Simulation summary

## C7H7Cl2NO2S in P-1
r2SCAN+rVV10 results
energy above hull (E_hull): 289 meV/atom
cohesion energy: 4.59 eV atom⁻¹
ρ_calc: 1.80 g/cm3

## C12H12CdCl2N2O2 in P-1
r2SCAN+rVV10 results
elastic tensor component C24: 12.6 GPa
elastic tensor component C25: -6.8 GPa
elastic tensor component C26: -3.3 GPa
elastic tensor component C34: 5.7 GPa
elastic tensor component C35: -9.7 GPa
elastic tensor component C36: 0.2 GPa

## ScHTe in P-6m2
r2SCAN shifted to the HSE06 gap results
long-wavelength index of refraction: 3.58
ε_inf: 12.8
n(589 nm): 4.36
long-wavelength refractive-index anisotropy: 0.198
birefringence value (Δn) at λ = 589 nm: 1.233
direct-transition absorption onset at α = 1 × 10⁴ cm⁻¹: 1.20 eV

## Nb2PdGa in P4/mmm
r2SCAN results
mean net atomic charge of Nb from Bader analysis: 0.68 e
mean net atomic charge of Pd from Bader analysis: -1.05 e
mean net atomic charge of Ga from Bader analysis: -0.30 e

## SrAg5Zn7 in Imm2
r2SCAN results
⟨V_Bader⟩(Sr): 18.9 Å3
⟨V_Bader⟩(Ag): 19.6 Å3
⟨V_Bader⟩(Zn): 16.3 Å3

## ScNi8P2 in C2/m
r2SCAN results
⟨V_Bader⟩(Sc): 10.5 Å3
⟨V_Bader⟩(Ni): 11.3 Å3
⟨V_Bader⟩(P): 13.4 Å3

## LaMnOTe2 in C2/m
r2SCAN results
N(EF) with SOC: 0.22 per eV per atom

## Sr2La2CuMnO8 in C2/m
r2SCAN+U results
effective mass of electrons: 0.83 mₑ

## LaHfZrN3 in P2_1/m
r2SCAN results
mean net atomic charge of La from Bader analysis: 1.59 e
mean net atomic charge of Hf from Bader analysis: 1.96 e
mean net atomic charge of Zr from Bader analysis: 2.00 e
mean net atomic charge of N from Bader analysis: -1.85 e

## Sc3IrIn3Ge2 in P-62m
r2SCAN results
principal component of the electric field gradient at the scandium site: -1.82 ×10²¹ V/m²
asymmetry parameter η of the Sc EFG tensor: 0.44
unsigned quadrupole coupling constant (QCC) of Sc: 9.66 MHz
highest ν_NQR(Sc): 2.03 MHz
principal component of the electric field gradient at the indium site: -14.7 ×10²¹ V/m²
asymmetry parameter η of the In EFG tensor: 0.47

## stannite CuZn2GaSe4 in I-42m
r2SCAN results
elastic tensor component C11: 93.0 GPa
elastic tensor component C12: 54.2 GPa
elastic tensor component C13: 54.6 GPa
elastic tensor component C33: 93.5 GPa
elastic tensor component C44: 42.6 GPa
elastic tensor component C66: 43.0 GPa

## AuTi4N3 in P6_3/mmc
r2SCAN results
bare intraband plasma frequency ħω_p: 3.06 eV
lowest principal unscreened plasma frequency: 2.88 eV
lowest plasmon energy: 12.87 eV
plasmonic figure of merit −ε′/ε″ at 633 nm: 0.42
solar absorptance of an opaque sample: 35 %
daylight transmission at 10 nm thickness: 29 %

## Y2SnGe in P2_1/m
r2SCAN results
shortest Sn–Ge bond length: 2.86 Å
shortest Y–Ge bond length: 2.98 Å

## Au3ZnSb2 in I4/mmm
r2SCAN results
Au 5d PDOS per atom integrated over occupied states: 9.7
occupied Au 5d band centre relative to EF: -4.76 eV
Zn 3d PDOS per atom integrated over occupied states: 10
occupied Zn 3d band centre relative to EF: -7.38 eV
Sb 5s PDOS per atom integrated over occupied states: 1.8
occupied Sb 5s band centre relative to EF: -9.38 eV

## Ba2BiPdO6 in C2/m
r2SCAN results
formation energy per atom: -1.7 eV atom⁻¹

## Ba2CaCu2ZnO6 in P4/mmm
r2SCAN+U results
energy above hull (E_hull): 59 meV/atom
ρ_calc: 5.38 g/cm3